{"formula": "additional H atom in a-Ru70Ta30", "case": "in one cell, at the highest saddle of the easiest endless path, with nearby atoms Ru 1.68, Ta 1.93, Ta 1.94 Å away", "xc": "r2SCAN", "remark": "a learned potential made the glass", "imaginary frequency of H with host atoms frozen, lowest of three modes [1/cm]": 544, "second-highest of the three vibrational frequencies of H in the frozen host [1/cm]": 1346, "frequency of the highest of three localized H vibrations with the host held fixed [1/cm]": 1754}